Calculated properties

With HSE06 ΔSCF on r2SCAN+rVV10 geometries, we obtain for a surface Ti atom (bonded to 5 O, and to S of the adsorbate; 1.6 Å below the adsorbate-free surface's top heavy atom) beside intact adsorbed EtSH on hydroxylated anatase TiO2(001), with 4.7 terminal OH per nm² (coverage 0.78 per nm²) (remark: its lab check passed, but had no case like this; the real surface's full reconstruction is left out; less sure for a transition metal in a compound) a Ti 2p3/2 BE shift from the substrate signal of -0.29 eV.
Calculations on a surface Ti atom (bonded to 8 Si, and to O of the adsorbate; level with the adsorbate-free surface's top heavy atom) beside intact adsorbed MeOH on bare C54-TiSi2(001) (coverage 0.64 per nm²) with RPBE ΔSCF on r2SCAN+rVV10 geometries (remark: its lab check passed, but had no case like this; the thin slab distorts; the surface is metastable, as it has a lower form) yield a Ti 2p3/2 BE shift from the substrate signal of 0.62 eV.
With r2SCAN ΔSCF on r2SCAN+rVV10 geometries, we obtain for a surface Ti atom (bonded to 5 N, and to F of the adsorbate; 0.1 Å above the adsorbate-free surface's top heavy atom; one of 3 alike) beside reacted NF3 (split into N (on N and Ti) and 3 × F (on Ti)) on bare, unpassivated (100) TiN (adsorbed at an areal density of 0.86/nm²) (remark: its lab check passed, but had no case like this; other products may be lower) a Ti 2p3/2 BE shift from the substrate signal of 0.97 eV, an initial-state term of ΔE_B(Ti 2p3/2) relative to the substrate line of 0.83 eV and a final-state relaxation term in BE(Ti 2p3/2) − BE(substrate Ti 2p3/2) of 0.14 eV.